Task: estimate the r²SCAN+rVV10 result for a surface O atom (bonded to Si, and to Al of the adsorbate; 0.4 Å below the adsorbate-free surface's top heavy atom) beside the adsorbed product of the step O-H* + (O)2AlMe* → (O)3Al* + CH4 (earlier: AlMe3 monomer binds at O-H and loses Me as CH4, then the grafted group loses Me as CH4 to another O-H) on amorphous SiO2 surface at a coverage of 4.1 OH per nm² (coverage 0.69 per nm²) (remark: one small patch, and a learned potential made the glass; the surface is metastable, as it has a lower form; the product may have lower forms).
Answer: O-Si bond distance 1.60 Å and O(surface)-Al(adsorbate) bond distance 1.68 Å